Relaxed structures from a DFT study of interstitial F at the coincidence interface of Al-terminated θ-CuAl2(001) with Ta-terminated WC-type TaN(0001)

They can include metastable forms and reference structures, such as a clean host or a free molecule. Learned potentials proposed many of the starting structures, and made any amorphous part.

A periodic cell (Al62Cu31FN45Ta60), relaxed in r2SCAN with the first 48 atoms held:
199
Lattice="6.0007 6.0007 0 -12.0015 6.0007 0 -0.9272 -0.064 23.9931" pbc="T T T"
Cu -1.676 2.666 0.045
Cu 0.016 4.354 0.049
Al -8.408 5.082 0.227
Al -3.831 6.52 0.214
Al -1 6.489 0.239
Al 1.745 6.916 0.224
Al -7.107 9.763 0.186
Al -3.812 3.678 0.258
Al -6.543 7.135 0.324
Al -4.467 9.224 0.326
Al 0.644 2.031 0.43
Al 2.367 4.183 0.426
Al 4.484 6.301 0.42
Al -0.233 8.9 1.346
N -9.531 5.256 20.32
N -7.523 7.259 20.347
N -5.535 9.249 20.348
N -1.137 2.862 20.418
N -3.934 3.651 20.368
N -6.737 4.447 20.389
N 0.883 4.844 20.41
N -1.928 5.659 20.368
N -12.331 6.046 20.366
N -4.745 6.469 20.356
N 2.879 6.842 20.411
N 0.071 7.654 20.395
N -10.321 8.055 20.365
N -2.721 8.462 20.39
N -8.333 10.058 20.376
Ta -4.314 2.047 21.843
Ta -5.137 4.861 21.806
Ta -7.973 5.676 21.791
Ta -0.339 6.023 21.839
Ta -10.721 6.429 21.774
Ta -3.154 6.846 21.805
Ta -8.712 8.436 21.81
Ta -3.969 9.682 21.793
Ta -6.727 10.421 21.815
Ta -1.525 1.22 21.89
Ta 0.488 3.234 21.888
Ta -2.366 4.076 21.852
Ta 2.478 5.23 21.939
Ta -5.948 7.657 21.87
Ta -1.124 8.832 21.93
Cu -6.841 4.748 23.86
Cu -3.059 8.53 23.858
Cu -11.805 5.641 23.961
Cu -9.945 7.494 23.956
Cu -8.264 8.466 1.934
Cu -5.812 10.931 1.941
Cu -2.865 2.016 1.956
Cu -5.385 5.362 2.039
Cu 0.565 5.548 1.984
Cu -2.648 8.104 2.073
Al -1.399 4.013 2.461
Al -9.727 6.354 2.505
Al -0.606 1.212 3.011
Al 1.408 3.246 2.958
Al -7.782 4.407 3.224
Al -6.539 7.273 3.249
Al -4.62 3.214 3.311
Al -3.282 6.013 3.256
Al -4.577 9.235 3.26
Al -7.722 10.362 3.278
Al 2.429 6.181 3.366
Al -0.565 7.303 3.401
Cu -8.703 8.1 4.242
Cu -2.589 2.271 4.317
Cu -5.575 11.287 4.311
Cu -5.64 5.241 4.38
Cu 0.317 5.202 4.353
Cu -2.597 8.257 4.458
Al 2.344 4.204 5.408
Al -3.541 4.332 5.433
Al -4.652 7.276 5.381
Al -6.659 9.2 5.42
Al -0.577 3.212 5.479
Al 4.357 6.229 5.498
Al -6.599 3.24 5.572
Al -7.698 6.126 5.609
Al -10.73 7.226 5.581
Al 1.285 7.266 5.611
Al -1.682 6.234 5.702
Al -3.606 10.288 5.697
Cu -8.66 8.221 6.633
Cu -2.698 2.345 6.686
Cu 0.342 5.226 6.796
Cu -5.5 5.282 6.752
Cu -5.716 11.197 6.837
Cu -2.521 8.308 6.96
Cu -5.048 8.8 7.154
Al 3.816 4.574 7.614
Al -0.636 1.51 7.759
Al -5.038 2.901 7.864
Al 1.414 3.235 7.915
Al -2.988 4.757 7.963
Al -9.556 6.241 7.98
Al -6.726 7.127 8.05
Al -7.481 4.339 8.065
Al 1.96 6.374 8.295
Al -0.973 6.747 8.358
Al -3.949 7.193 8.571
Cu -0.75 4.009 8.687
Cu -6.454 9.605 8.884
Cu -3.787 9.85 8.898
Cu -2.76 2.459 9.001
Cu -5.274 5.092 9.105
Cu -8.634 8.355 9.058
F -0.304 0.544 9.269
Al -3.958 3.666 10.843
Al 0.849 4.843 10.757
Al -1.879 5.654 10.804
Al 0.044 7.621 10.815
Al -2.697 8.443 10.835
Al -8.242 10.047 10.816
Al -1.208 2.919 10.878
Al -6.788 4.441 10.869
Al -9.479 5.316 10.851
Al 2.823 6.896 10.852
Al -7.425 7.266 10.858
Al -10.246 8.095 10.868
Al -5.379 9.262 10.943
Al -12.3 6.035 10.963
Al -4.727 6.492 10.971
Ta -1.524 1.256 13.123
Ta -4.332 2.05 13.12
Ta 0.489 3.242 13.105
Ta -2.324 4.062 13.128
Ta 2.488 5.244 13.095
Ta -7.902 5.656 13.113
Ta -0.311 6.04 13.127
Ta -10.696 6.452 13.11
Ta -3.098 6.85 13.145
Ta -5.905 7.658 13.14
Ta -1.113 8.845 13.125
Ta -5.114 4.847 13.163
Ta -8.691 8.453 13.155
Ta -3.887 9.653 13.174
Ta -6.705 10.451 13.15
N -1.128 2.862 14.589
N -3.928 3.654 14.602
N -6.727 4.455 14.601
N 0.883 4.852 14.581
N -9.519 5.271 14.597
N -1.917 5.661 14.602
N -12.322 6.065 14.589
N -4.718 6.462 14.609
N 2.87 6.856 14.586
N -7.517 7.26 14.601
N 0.071 7.655 14.597
N -10.323 8.063 14.588
N -2.713 8.455 14.609
N -5.52 9.267 14.607
N -8.326 10.068 14.597
Ta -1.523 1.255 16.034
Ta -4.322 2.049 16.037
Ta 0.478 3.254 16.031
Ta -2.32 4.051 16.038
Ta -5.119 4.851 16.04
Ta 2.478 5.255 16.033
Ta -7.919 5.655 16.03
Ta -0.318 6.051 16.037
Ta -10.723 6.46 16.026
Ta -3.116 6.851 16.041
Ta -5.918 7.655 16.037
Ta -8.722 8.458 16.032
Ta -1.117 8.851 16.041
Ta -3.917 9.656 16.036
Ta -6.722 10.46 16.034
N -1.126 2.855 17.494
N -3.925 3.65 17.491
N -6.725 4.451 17.488
N 0.876 4.854 17.495
N -9.526 5.259 17.473
N -1.922 5.653 17.492
N -12.332 6.062 17.481
N -4.725 6.456 17.486
N 2.875 6.854 17.496
N -7.525 7.258 17.478
N 0.076 7.653 17.495
N -10.331 8.063 17.48
N -2.719 8.455 17.489
N -5.527 9.258 17.48
N -8.331 10.063 17.485
Ta -4.325 2.047 18.95
Ta -2.324 4.05 18.945
Ta -5.126 4.849 18.935
Ta -7.923 5.65 18.92
Ta -0.321 6.051 18.949
Ta -10.729 6.456 18.916
Ta -3.122 6.852 18.935
Ta -5.925 7.653 18.929
Ta -8.726 8.456 18.927
Ta -3.922 9.651 18.921
Ta -6.728 10.455 18.929
Ta -1.527 1.254 18.956
Ta 0.473 3.253 18.955
Ta 2.475 5.252 18.958
Ta -1.122 8.85 18.957

A slab (Al62Cu31FN45Ta60), relaxed in r2SCAN with the first 48 atoms held:
199
Lattice="6.0007 6.0007 0 -12.0015 6.0007 0 0 0 35.52" pbc="T T F"
N 1.68 2.054 13.746
N -9.531 5.256 13.701
N -1.928 5.659 13.749
N 5.671 6.046 13.747
N -4.745 6.469 13.737
N -7.523 7.259 13.728
N -5.535 9.249 13.729
N -1.137 2.862 13.8
N -3.934 3.651 13.75
N 3.668 4.057 13.757
N -6.737 4.447 13.77
N 0.883 4.844 13.791
N 2.879 6.842 13.792
N 0.071 7.654 13.776
N -2.721 8.462 13.771
Ta -2.366 4.076 15.233
Ta -5.137 4.861 15.187
Ta -7.973 5.676 15.172
Ta -0.339 6.023 15.22
Ta -10.721 6.429 15.155
Ta -3.154 6.846 15.186
Ta 1.687 8.048 15.224
Ta -8.712 8.436 15.191
Ta -3.969 9.682 15.174
Ta -6.727 10.421 15.196
Ta -1.525 1.22 15.271
Ta 0.488 3.234 15.269
Ta 2.478 5.23 15.32
Ta -5.948 7.657 15.251
Ta -1.124 8.832 15.311
Cu -6.841 4.748 17.242
Cu -3.059 8.53 17.239
Cu -9.945 7.494 17.337
Cu -5.804 11.642 17.342
Cu -2.603 2.602 17.419
Cu -0.912 4.29 17.423
Al -4.739 3.614 17.632
Al -9.335 5.018 17.601
Al -1.927 6.425 17.613
Al -4.758 6.456 17.589
Al 0.818 6.852 17.598
Al -8.035 9.699 17.561
Al -7.471 7.071 17.698
Al -5.394 9.16 17.7
Al -0.283 1.967 17.804
Al 1.44 4.119 17.8
Al 3.557 6.237 17.795
Al -1.16 8.836 18.72
F -1.148 2.869 5.128
Ta -1.538 1.216 6.51
Ta 0.508 3.262 6.51
Ta -2.356 4.08 6.51
Ta -5.129 4.853 6.51
Ta 2.47 5.255 6.522
Ta -7.929 5.658 6.5
Ta -0.325 6.075 6.522
Ta -10.716 6.439 6.508
Ta -3.13 6.853 6.511
Ta -5.932 7.656 6.495
Ta 1.648 8.049 6.523
Ta -8.736 8.459 6.509
Ta -1.133 8.857 6.507
Ta -3.935 9.653 6.5
Ta -6.736 10.459 6.509
N 1.669 2.063 7.976
N -1.133 2.856 7.958
N -3.933 3.661 7.982
N 3.668 4.056 7.986
N -6.735 4.455 7.979
N 0.873 4.851 7.985
N -9.536 5.259 7.973
N -1.938 5.656 7.982
N 5.661 6.054 7.976
N -4.732 6.456 7.98
N 2.873 6.851 7.985
N -7.532 7.257 7.974
N 0.071 7.653 7.99
N -2.731 8.458 7.98
N -5.533 9.256 7.974
Ta -1.528 1.252 9.411
Ta 0.472 3.251 9.411
Ta -2.327 4.05 9.411
Ta -5.127 4.85 9.408
Ta 2.475 5.249 9.422
Ta -7.927 5.65 9.396
Ta -0.325 6.046 9.417
Ta -10.732 6.454 9.399
Ta -3.126 6.85 9.408
Ta -5.927 7.65 9.397
Ta 1.678 8.049 9.417
Ta -8.728 8.452 9.405
Ta -1.125 8.849 9.411
Ta -3.927 9.651 9.397
Ta -6.729 10.451 9.405
N -9.532 5.254 10.845
N 1.666 2.059 10.859
N -1.13 2.853 10.873
N -3.929 3.651 10.869
N 3.667 4.057 10.865
N -6.731 4.449 10.861
N 0.871 4.851 10.879
N -1.928 5.652 10.869
N 5.665 6.057 10.859
N -4.731 6.454 10.859
N 2.872 6.853 10.879
N -7.53 7.255 10.851
N 0.072 7.652 10.872
N -2.726 8.454 10.861
N -5.531 9.253 10.852
Ta -1.528 1.252 12.336
Ta 0.471 3.251 12.336
Ta -2.327 4.05 12.324
Ta -5.129 4.849 12.311
Ta 2.473 5.251 12.341
Ta -7.926 5.649 12.295
Ta -0.324 6.051 12.329
Ta -10.731 6.453 12.294
Ta -3.126 6.852 12.311
Ta -5.928 7.652 12.303
Ta 1.673 8.048 12.33
Ta -8.728 8.453 12.306
Ta -1.126 8.85 12.333
Ta -3.925 9.65 12.296
Ta -6.73 10.452 12.307
Cu -3.774 1.975 19.349
Cu -9.138 8.395 19.315
Cu -6.73 10.84 19.3
Cu -0.326 5.45 19.369
Cu -6.329 5.249 19.453
Cu -3.549 7.995 19.46
Al -2.287 3.95 19.863
Al -10.619 6.296 19.884
Al -1.506 1.151 20.372
Al 0.531 3.178 20.394
Al -5.464 9.15 20.633
Al -2.68 10.322 20.624
Al -5.531 3.125 20.729
Al 3.386 4.301 20.679
Al -4.253 5.951 20.675
Al 1.532 6.127 20.741
Al -7.388 7.195 20.66
Al -1.468 7.208 20.772
Cu -9.508 8.087 21.629
Cu -6.418 11.228 21.623
Cu -3.459 2.194 21.725
Cu -0.545 5.128 21.749
Cu -6.51 5.161 21.831
Cu -3.513 8.154 21.858
Al 0.437 1.267 22.754
Al -7.436 9.154 22.83
Al -1.461 3.151 22.94
Al -4.394 4.233 22.853
Al 1.535 4.178 22.882
Al 3.474 6.149 22.882
Al -8.573 6.061 22.957
Al -2.544 6.114 23.013
Al -5.555 7.218 23.008
Al 0.432 7.178 23.021
Al -1.51 9.098 22.996
Al -4.494 10.151 23.064
Cu -9.462 8.165 24.043
Cu -6.519 11.251 24.038
Cu -3.538 2.231 24.117
Cu -6.392 5.058 24.217
Cu -0.474 5.157 24.245
Cu -3.564 8.157 24.358
Cu -5.966 8.979 24.912
Al -10.499 6.213 25.076
Al -1.46 1.195 25.233
Al 0.568 3.066 25.162
Al 3.61 4.109 25.267
Al 1.652 5.987 25.319
Al -7.559 7.045 25.298
Al -2.542 10.268 25.31
Al -4.234 4.45 25.516
Al -0.136 8.519 25.476
Cu -1.932 3.654 25.572
Al -2.159 6.532 25.609
Al -4.937 7.018 26.202
Cu -3.665 2.075 26.478
Cu -6.42 5.041 26.605
Cu -6.269 11.206 26.554
Cu -9.388 7.946 26.694
Cu -4.364 9.364 26.815
Al -0.415 4.9 27.025
Al -6.92 8.999 27.357
Al 0.211 1.708 27.48
Al 2.033 4.106 27.507
Al 3.816 6.144 27.645
Al -10.088 5.646 27.671
Al -2.977 5.277 27.91
Al -1.165 7.353 28.015
Al -2.091 9.872 27.999
Al -5.134 3.327 28.085
Al -7.718 6.639 28.124
Al 1.303 6.618 28.129
Al -2.046 2.865 28.165
Al -3.739 7.771 28.596
Al -5.454 5.765 28.983

A slab (Al62Cu31FN45Ta60), relaxed in r2SCAN with the first 48 atoms held:
199
Lattice="6.0007 6.0007 0 -12.0015 6.0007 0 0 0 35.52" pbc="T T F"
N 1.68 2.054 13.746
N -9.531 5.256 13.701
N -1.928 5.659 13.749
N 5.671 6.046 13.747
N -4.745 6.469 13.737
N -7.523 7.259 13.728
N -5.535 9.249 13.729
N -1.137 2.862 13.8
N -3.934 3.651 13.75
N 3.668 4.057 13.757
N -6.737 4.447 13.77
N 0.883 4.844 13.791
N 2.879 6.842 13.792
N 0.071 7.654 13.776
N -2.721 8.462 13.771
Ta -2.366 4.076 15.233
Ta -5.137 4.861 15.187
Ta -7.973 5.676 15.172
Ta -0.339 6.023 15.22
Ta -10.721 6.429 15.155
Ta -3.154 6.846 15.186
Ta 1.687 8.048 15.224
Ta -8.712 8.436 15.191
Ta -3.969 9.682 15.174
Ta -6.727 10.421 15.196
Ta -1.525 1.22 15.271
Ta 0.488 3.234 15.269
Ta 2.478 5.23 15.32
Ta -5.948 7.657 15.251
Ta -1.124 8.832 15.311
Cu -6.841 4.748 17.242
Cu -3.059 8.53 17.239
Cu -9.945 7.494 17.337
Cu -5.804 11.642 17.342
Cu -2.603 2.602 17.419
Cu -0.912 4.29 17.423
Al -4.739 3.614 17.632
Al -9.335 5.018 17.601
Al -1.927 6.425 17.613
Al -4.758 6.456 17.589
Al 0.818 6.852 17.598
Al -8.035 9.699 17.561
Al -7.471 7.071 17.698
Al -5.394 9.16 17.7
Al -0.283 1.967 17.804
Al 1.44 4.119 17.8
Al 3.557 6.237 17.795
Al -1.16 8.836 18.72
F -3.516 5.239 4.97
Ta -1.545 1.27 6.516
Ta 0.453 3.269 6.516
Ta -2.344 4.067 6.48
Ta -5.116 4.861 6.476
Ta 2.475 5.249 6.518
Ta -7.919 5.648 6.502
Ta -0.311 6.057 6.54
Ta -10.736 6.459 6.494
Ta -3.138 6.839 6.477
Ta -5.947 7.672 6.517
Ta 1.666 8.035 6.54
Ta -8.738 8.454 6.504
Ta -1.117 8.841 6.517
Ta -3.924 9.643 6.502
Ta -6.73 10.46 6.504
N 1.664 2.059 7.976
N -1.14 2.863 7.981
N -3.931 3.651 7.986
N 3.666 4.059 7.981
N -6.725 4.453 7.966
N 0.869 4.855 7.999
N -9.532 5.254 7.966
N -1.928 5.654 7.986
N 5.665 6.06 7.976
N -4.736 6.46 7.975
N 2.869 6.855 7.999
N -7.536 7.256 7.978
N 0.068 7.655 8.005
N -2.73 8.448 7.966
N -5.533 9.26 7.978
Ta -1.528 1.252 9.416
Ta 0.472 3.251 9.416
Ta -2.327 4.05 9.407
Ta -5.128 4.85 9.397
Ta 2.474 5.25 9.422
Ta -7.927 5.649 9.395
Ta -0.327 6.049 9.424
Ta -10.729 6.451 9.395
Ta -3.126 6.851 9.397
Ta -5.927 7.651 9.401
Ta 1.675 8.051 9.424
Ta -8.73 8.451 9.402
Ta -1.126 8.85 9.41
Ta -3.925 9.65 9.395
Ta -6.728 10.453 9.402
N -9.53 5.253 10.845
N 1.667 2.057 10.858
N -1.132 2.855 10.878
N -3.93 3.653 10.869
N 3.668 4.056 10.864
N -6.729 4.45 10.86
N 0.872 4.852 10.883
N -1.93 5.653 10.869
N 5.667 6.057 10.859
N -4.73 6.453 10.855
N 2.872 6.852 10.883
N -7.531 7.254 10.852
N 0.069 7.655 10.88
N -2.727 8.452 10.86
N -5.531 9.255 10.852
Ta -1.528 1.252 12.337
Ta 0.471 3.251 12.337
Ta -2.327 4.05 12.323
Ta -5.129 4.849 12.309
Ta 2.473 5.251 12.341
Ta -7.926 5.649 12.294
Ta -0.325 6.051 12.331
Ta -10.73 6.453 12.293
Ta -3.126 6.852 12.308
Ta -5.928 7.651 12.303
Ta 1.673 8.048 12.331
Ta -8.728 8.453 12.305
Ta -1.126 8.851 12.333
Ta -3.925 9.65 12.295
Ta -6.73 10.452 12.306
Cu -9.14 8.397 19.315
Cu -6.731 10.842 19.3
Cu -3.776 1.977 19.35
Cu -0.328 5.451 19.369
Cu -6.329 5.249 19.454
Cu -3.549 7.995 19.461
Al -2.29 3.952 19.863
Al -10.62 6.297 19.885
Al -1.508 1.153 20.373
Al 0.528 3.18 20.395
Al -5.466 9.152 20.633
Al -2.68 10.324 20.624
Al -5.534 3.128 20.73
Al 3.383 4.303 20.679
Al -4.255 5.954 20.677
Al 1.529 6.129 20.742
Al -7.39 7.197 20.66
Al -1.47 7.21 20.774
Cu -9.511 8.089 21.629
Cu -6.422 11.23 21.623
Cu -3.462 2.196 21.726
Cu -0.549 5.13 21.749
Cu -6.511 5.164 21.832
Cu -3.515 8.158 21.858
Al 0.434 1.269 22.754
Al -7.439 9.155 22.831
Al -1.463 3.153 22.94
Al -4.396 4.236 22.855
Al 1.533 4.18 22.883
Al 3.471 6.151 22.883
Al -8.575 6.063 22.959
Al -2.546 6.117 23.016
Al -5.556 7.22 23.01
Al 0.429 7.179 23.023
Al -1.512 9.101 22.998
Al -4.497 10.154 23.064
Cu -9.465 8.167 24.043
Cu -6.524 11.252 24.039
Cu -3.541 2.234 24.117
Cu -6.395 5.059 24.219
Cu -0.477 5.16 24.246
Cu -3.568 8.161 24.358
Cu -5.969 8.982 24.915
Al -10.504 6.218 25.077
Al -1.464 1.196 25.234
Al 0.565 3.069 25.162
Al 3.607 4.111 25.268
Al 1.649 5.99 25.321
Al -7.562 7.047 25.3
Al -2.545 10.27 25.312
Al -4.236 4.455 25.515
Al -0.138 8.525 25.481
Cu -1.935 3.655 25.571
Al -2.158 6.539 25.61
Al -4.937 7.022 26.204
Cu -3.668 2.08 26.478
Cu -6.421 5.045 26.608
Cu -6.273 11.208 26.556
Cu -9.39 7.95 26.697
Cu -4.369 9.367 26.819
Al -0.42 4.902 27.028
Al -6.921 9.001 27.361
Al 0.209 1.711 27.48
Al 2.029 4.11 27.506
Al -10.09 5.648 27.67
Al 3.813 6.149 27.65
Al -2.983 5.283 27.909
Al -1.171 7.353 28.023
Al -2.095 9.874 28.002
Al -5.137 3.329 28.088
Al -7.722 6.642 28.128
Al 1.299 6.622 28.127
Al -2.047 2.871 28.165
Al -3.747 7.776 28.602
Al -5.459 5.767 28.989

A slab (Al62Cu31FN45Ta60), relaxed in r2SCAN with the first 48 atoms held:
199
Lattice="6.0007 6.0007 0 -12.0015 6.0007 0 0 0 35.52" pbc="T T F"
N 1.68 2.054 13.746
N -9.531 5.256 13.701
N -1.928 5.659 13.749
N 5.671 6.046 13.747
N -4.745 6.469 13.737
N -7.523 7.259 13.728
N -5.535 9.249 13.729
N -1.137 2.862 13.8
N -3.934 3.651 13.75
N 3.668 4.057 13.757
N -6.737 4.447 13.77
N 0.883 4.844 13.791
N 2.879 6.842 13.792
N 0.071 7.654 13.776
N -2.721 8.462 13.771
Ta -2.366 4.076 15.233
Ta -5.137 4.861 15.187
Ta -7.973 5.676 15.172
Ta -0.339 6.023 15.22
Ta -10.721 6.429 15.155
Ta -3.154 6.846 15.186
Ta 1.687 8.048 15.224
Ta -8.712 8.436 15.191
Ta -3.969 9.682 15.174
Ta -6.727 10.421 15.196
Ta -1.525 1.22 15.271
Ta 0.488 3.234 15.269
Ta 2.478 5.23 15.32
Ta -5.948 7.657 15.251
Ta -1.124 8.832 15.311
Cu -6.841 4.748 17.242
Cu -3.059 8.53 17.239
Cu -9.945 7.494 17.337
Cu -5.804 11.642 17.342
Cu -2.603 2.602 17.419
Cu -0.912 4.29 17.423
Al -4.739 3.614 17.632
Al -9.335 5.018 17.601
Al -1.927 6.425 17.613
Al -4.758 6.456 17.589
Al 0.818 6.852 17.598
Al -8.035 9.699 17.561
Al -7.471 7.071 17.698
Al -5.394 9.16 17.7
Al -0.283 1.967 17.804
Al 1.44 4.119 17.8
Al 3.557 6.237 17.795
Al -1.16 8.836 18.72
F -5.12 10.843 4.965
Ta -1.548 1.272 6.531
Ta 0.474 3.245 6.516
Ta -2.326 4.057 6.514
Ta -5.122 4.845 6.511
Ta 2.48 5.251 6.517
Ta -7.912 5.657 6.524
Ta -0.332 6.056 6.506
Ta -10.743 6.444 6.473
Ta -3.141 6.867 6.509
Ta -5.935 7.635 6.525
Ta 1.666 8.05 6.515
Ta -8.722 8.445 6.512
Ta -1.143 8.866 6.51
Ta -3.944 9.668 6.466
Ta -6.721 10.466 6.474
N 1.667 2.052 7.967
N -1.132 2.858 7.994
N -3.932 3.654 7.987
N 3.673 4.057 7.968
N -6.73 4.452 7.987
N 0.87 4.854 7.984
N -9.531 5.257 7.972
N -1.931 5.656 7.983
N 5.66 6.064 7.977
N -4.73 6.453 7.987
N 2.866 6.856 7.995
N -7.535 7.258 7.989
N 0.067 7.655 7.984
N -2.737 8.462 7.971
N -5.534 9.255 7.973
Ta -1.528 1.251 9.42
Ta 0.473 3.252 9.415
Ta -2.325 4.051 9.415
Ta -5.125 4.847 9.41
Ta 2.473 5.25 9.416
Ta -7.928 5.649 9.404
Ta -0.325 6.049 9.412
Ta -10.73 6.454 9.391
Ta -3.125 6.85 9.406
Ta -5.926 7.652 9.405
Ta 1.673 8.049 9.416
Ta -8.729 8.453 9.402
Ta -1.126 8.849 9.41
Ta -3.927 9.651 9.389
Ta -6.73 10.453 9.393
N -9.533 5.253 10.845
N -5.531 9.256 10.85
N 1.667 2.056 10.858
N -1.129 2.854 10.88
N -3.929 3.65 10.871
N 3.669 4.057 10.862
N -6.73 4.448 10.864
N 0.871 4.853 10.879
N -1.927 5.654 10.869
N 5.667 6.056 10.857
N -4.729 6.453 10.861
N 2.869 6.852 10.882
N -7.532 7.256 10.855
N 0.07 7.653 10.874
N -2.728 8.455 10.861
Ta -1.528 1.252 12.337
Ta 0.471 3.251 12.336
Ta -2.326 4.05 12.325
Ta -5.129 4.849 12.312
Ta 2.473 5.251 12.339
Ta -7.926 5.649 12.296
Ta -0.324 6.051 12.328
Ta -10.731 6.453 12.292
Ta -3.125 6.853 12.311
Ta -5.928 7.652 12.304
Ta 1.673 8.048 12.33
Ta -8.729 8.454 12.305
Ta -1.126 8.85 12.333
Ta -3.925 9.65 12.294
Ta -6.73 10.452 12.304
Cu -3.776 1.975 19.35
Cu -9.139 8.395 19.315
Cu -6.73 10.839 19.3
Cu -0.327 5.45 19.369
Cu -6.329 5.249 19.454
Cu -3.549 7.994 19.46
Al -2.288 3.95 19.864
Al -10.62 6.296 19.885
Al -1.507 1.151 20.372
Al 0.529 3.178 20.394
Al -5.465 9.15 20.633
Al -2.679 10.323 20.624
Al -5.532 3.127 20.73
Al 3.385 4.3 20.679
Al -4.254 5.953 20.677
Al 1.53 6.127 20.742
Al -7.388 7.195 20.661
Al -1.469 7.208 20.773
Cu -9.51 8.086 21.63
Cu -6.42 11.228 21.623
Cu -3.46 2.194 21.726
Cu -0.547 5.128 21.749
Cu -6.509 5.163 21.832
Cu -3.513 8.156 21.858
Al 0.435 1.266 22.755
Al -7.438 9.153 22.831
Al -1.462 3.151 22.94
Al -4.393 4.234 22.855
Al 1.534 4.178 22.883
Al 3.473 6.149 22.883
Al -8.573 6.061 22.959
Al -2.544 6.116 23.015
Al -5.554 7.219 23.01
Al 0.431 7.177 23.022
Al -1.509 9.1 22.998
Al -4.496 10.152 23.064
Cu -9.464 8.165 24.043
Cu -6.521 11.25 24.039
Cu -3.539 2.231 24.117
Cu -6.391 5.058 24.22
Cu -0.475 5.158 24.246
Cu -3.565 8.159 24.358
Cu -5.968 8.979 24.914
Al -10.501 6.214 25.078
Al -1.462 1.193 25.233
Al 0.566 3.067 25.162
Al 3.609 4.108 25.268
Al 1.651 5.987 25.321
Al -7.561 7.045 25.301
Al -2.541 10.268 25.312
Al -4.234 4.451 25.517
Al -0.135 8.521 25.48
Cu -1.932 3.652 25.572
Al -2.157 6.535 25.61
Al -4.936 7.019 26.202
Cu -3.666 2.076 26.478
Cu -6.42 5.042 26.608
Cu -6.272 11.205 26.555
Cu -9.39 7.946 26.697
Cu -4.366 9.366 26.814
Al -0.418 4.899 27.03
Al -6.918 8.998 27.361
Al 0.208 1.71 27.479
Al 2.031 4.107 27.507
Al 3.814 6.147 27.649
Al -10.092 5.646 27.673
Al -2.98 5.282 27.911
Al -1.169 7.353 28.021
Al -2.095 9.873 28.002
Al -5.136 3.327 28.088
Al -7.722 6.639 28.127
Al 1.3 6.619 28.128
Al -2.049 2.869 28.167
Al -3.747 7.776 28.601
Al -5.456 5.766 28.986
